First-principles data

Ga5AlSb2As4 (space group P1); PBE; energy of mixing from Ga5AlSb6 and Ga5AlAs6 in the C222 structure 17.86 meV/atom